Computed values

Q: What does HSE06 ΔSCF on r²SCAN+rVV10 geometries give for a surface Al atom (bonded to 3 N, and to F of the adsorbate; 0.1 Å below the adsorbate-free surface's top heavy atom) beside reacted hexafluoroacetylacetone (enol) (split into C5H2F5O2 (on Al and N) and F (on Al)) on bare, unpassivated (101̄0) AlN (coverage 1.08 per nm²) (remark: its lab check passed, but had no case like this; other products may be lower)?
A: The Al 2p3/2 CLS relative to the substrate component is 0.94 eV.

Task: estimate the HSE06 ΔSCF on r²SCAN+rVV10 geometries result for a surface Al atom (bonded to 4 O and F, and to O of the adsorbate; 1.9 Å below the adsorbate-free surface's top heavy atom) beside intact adsorbed CO2 on amorphous Al₂O₃ with a surface fluorine density of 7.2 nm⁻² (coverage 0.90 per nm²) (remark: its lab check passed, but had no case like this; one small patch, and a learned potential made the glass; the surface is metastable, as it has a lower form).
Answer: Al 2p3/2 CLS relative to the substrate component 0.94 eV